Formula	Space group	System	Method	Remark	Result
PtSiS	Pca21	-	r²SCAN+rVV10	-	calculated density 8.72 g/cm³; energy above the convex hull of competing phases -85 meV atom⁻¹; E_coh 5.51 eV per atom
Ca2GdTaO6	P21/c	(001) surface	band alignment (HSE06, as a correction to r²SCAN)	from the mean of two faces 1.0 eV apart; about 0.8 eV less on a face of like energy	HSE06 conduction band offset relative to GaAs 3.24 eV
ZnV₇O₁₇	P-1	-	r²SCAN+U	the magnetic order is undecided	net spin moment 0.12 Bohr magnetons per atom
K₁₆Sr₂Mg₉NF₃₅	Imm2	-	r²SCAN+rVV10	-	atomic volume 14.5 Å3/atom
SrAg2SiS4	I222	-	a fit to the RPA's screening (on r²SCAN's bands)	-	range-separation parameter of the model dielectric function 1.29 Å⁻¹
ZnIn₁₀Al₈SiP₂₀(1 1 0)	P1	-	r²SCAN+rVV10	may be polar	surface energy 1.22 J m⁻²
Li₆CaTe₄	P4₂/nmc	-	optB86b-vdW	-	E_form -1.09 eV per atom
Ag2ZnSiS4	Pc	-	HSE	-	E_form -0.62 eV per atom
Co₂Sn₁₃	P-1	-	r²SCAN	-	net spin moment 0.00 Bohr magnetons per atom
chalcopyrite CuAlTe₂(1 1 0)	-	-	r²SCAN	-	IP 5.17 eV
CuAl₂PN₄(1 0 1)	I-42m	-	r²SCAN	may be polar	surface energy 2.57 J m⁻²
Sc₂AlSi₂(2 0 1)	P4/mbm	-	r²SCAN	-	surface energy 1.37 J m⁻²